DFT results

Crystal & Symmetry & Case & Method & Remark & Result \\
\hline
hexagonal CaAs(10-10) surface & P-62m & 4.5 Å thin film & PET-OMat-S (machine-learned potential) & - & surface energy 0.77 J m-2 \\
tetragonal CuCoTi6 & I4/mmm & - & GGA-PBEsol & - & elastic modulus C33 168.2 GPa; elastic modulus C44 79.67 GPa; Poisson's ratio (Voigt–Reuss–Hill average) 0.317; v_L (polycrystal) 6.125 km s⁻¹; polycrystalline shear wave velocity 3.171 km s⁻¹; elastic Debye temperature θ_D 430.5 K \\
Ag4Mg2Sr & - & thin (100)-oriented layer, approximately 11 Å thick, indexed in the unit cell of the ordered structure & r²SCAN & - & work function 3.93 eV \\
tetragonal Hf3Mg5 & P4/mmm & In_Mg center (site 3 of 3), 1 in every 20 substituted & vdW-DF2 & doubtful & substitution energy E_sub -0.03 eV \\
trigonal Hf3ZrC2Sn2 & P3m1 & - & HSE & - & N(E) within ~0.4 eV of E_F 0.308 states/eV per atom \\
rhombohedral Rh4TiMg3(10-10) surface & R-3m & 5.0 Å thin film & r²SCAN & - & N(E) within ~0.2 eV of E_F 0.517 states/eV per atom \\
monoclinic CdGePAs(010) surface & Cc & 4.1 Å thin film & HSE & - & surface energy 0.49 J m-2 \\
rhombohedral Ti4BaS8 & R-3m & Ba_i (q = 0) center, simulation box of 26 atoms & r²SCAN & - & largest displacement magnitude among host-lattice atoms 2.071 angstrom \\
MnCo2Ga8 & Cmmm & (110) surface, 12.8 Å film & GGA-PBEsol & - & work function 4.49 eV \\
tetragonal Pt3RuCa2Si4 & P-4m2 & - & rMS-RPBEl & - & N(E) within ~0.4 eV of E_F 0.364 states/eV per atom \\
tetragonal Zn3Pt(100) surface & I4/mmm & 3.7 Å thin film & r²SCAN & doubtful & work function 3.56 eV \\
monoclinic AlNi4Fe(100) surface & C2/m & 11.4 Å thin film & PBEsol+DMFT & - & largest long-lived d-shell local moment in the paramagnetic state 2.221 Bohr magnetons; largest equal-time local magnetic moment of any d shell 2.560 Bohr magnetons \\
orthorhombic PtRh2Y5 & Fmmm & V_Y (q = 0) center (4-fold site), 32-atom host supercell, chemical potentials taken from the elemental phases & PET-MAD-S 1.6 (machine-learned potential) & doubtful: it relaxed to a cell whose proportions differ from the given one's by over 8% & ΔE_f 1.25 eV \\
monoclinic Pt4MoHfSi6 & Pm & O_i (q = 0) center, simulation box of 24 atoms & r²SCAN & - & largest displacement magnitude among host-lattice atoms 0.479 angstrom \\
tetragonal SnAu2BaSb & I-4m2 & Sb_Sn (q = 0) center, 25-atom host supercell, chemical potentials taken from the elemental phases & HSE & doubtful: it includes the strain energy of another functional's geometry & ΔE_f 0.06 eV \\
trigonal ordered In0.5Ga0.5P & P3m1 & V_P (q = 0) center (next to 3 Ga and 1 In), simulation box of 36 atoms & r²SCAN & - & calculated occupied-unoccupied gap 0.000 eV \\
orthorhombic copper germanate & Pmma & Cl_O center (3-fold site), 1 in every 24 substituted & mBEEF & not the ground state & cell spin magnetic moment 7 Bohr magnetons; largest local magnetic moment (spin contribution) 0.693 Bohr magnetons \\
hexagonal AlPt5 & P-62m & - & MEAM (force field) & - & elastic modulus C44 72.14 GPa; Poisson's ratio (Voigt–Reuss–Hill average) 0.368; v_L (polycrystal) 4.518 km s⁻¹; polycrystalline shear wave velocity 2.062 km s⁻¹; elastic Debye temperature θ_D 282.5 K \\
orthorhombic Cu2SiO3(110) surface & Cmc21 & 14.0 Å thin film & HSE & - & electron affinity 4.30 eV \\
tetragonal Pt3Mo & P4/mmm & V_Pt (q = 0) center (next to 12 Pt), 36-site supercell, μ_Mo at the Mo-rich limit & r2SCAN+SOC & doubtful: it includes the strain energy of another functional's geometry & ΔE_f 0.99 eV \\
monoclinic Pb3MgS4 & C2/m & Mg_i (q = 0) center, 48-atom host supercell, chemical potentials taken from the elemental phases & r²SCAN & doubtful & ΔE_f 0.91 eV \\
rhombohedral Ag3SbSe3 & R-3 & As_Sb center, 1 in every 4 substituted & HSE & - & calculated largest gap near E_F 1.006 eV; calculated occupied-unoccupied gap 1.006 eV \\
triclinic Au5Ba2Rb13Br10 & P1 & near pair & GGA-PBEsol & doubtful: the reference from which the result counts may be unsound & defect–defect interaction energy (negative if attractive) 0.523 eV \\
tetragonal beryllium hydride(110) surface & I-42d & 11.1 Å thin film & PBEsol+D3 & - & VBM depth below vacuum 7.33 eV \\